Computed values

GaSb (F4̄3m, cubic), In substituting for Ga at the (110) antiphase boundary, net charge 0 e | r²SCAN (VASP) | Bader charge of In at the site nearest the fault plane: 0.4 e | minimum In–Ga separation for the site nearest the fault plane: 2.567 angstrom | off-center displacement of In at the site closest to the fault plane: 0.02 angstrom | Bader charge on In in the bulk-like region far from the fault: 0.5 e | distance from In to its nearest Sb neighbor in the bulk-like region far from the fault: 2.790 angstrom | off-center displacement of In far from the fault: 0.00 angstrom